Computed values

1. W3ReSe8 (space group Imm2): HSE06 DOS within ~0.4 eV of E_F 0.168 states/eV per atom
2. ordered NbWS1.5Se2.5 (space group Pm), Se-site P (site 1 of 5), 1 out of 10: rev-vdW-DF2 DOS within ~0.4 eV of E_F 0.465 states/eV per atom
3. BaCuSn (space group P-6m2), Cu-site Co, 1 out of 8: PBEsol DOS within ~0.4 eV of E_F 0.740 states/eV per atom, spin polarization near E_F -5.84 %, total spin moment per cell 2.135 Bohr magnetons, maximum site-projected spin moment 1.361 Bohr magnetons
4. WTiMo2Te8 (space group P-6m2), Te-site I (site 1 of 4), 1 out of 24: optB86b-vdW DOS within ~0.4 eV of E_F 0.399 states/eV per atom